Within r2SCAN+rVV10 with HSE06 band edges, the CuPd(110)/TiO₂(101) (rutile type) interface is found to have a Schottky barrier height for electrons of 0.69 eV.